Calculated properties

SevenNet-0 (machine-learned potential) predicts that LaY3Al4O12 in Im-3m has an E$_f$ of -3.26 eV atom⁻¹.